Computed values

GaAl2PAs2 in Immm, no. 71; HSE06; E_form: -0.2 eV atom⁻¹
RbTaSI4 in C2; r2SCAN; E_form: -1.1 eV atom⁻¹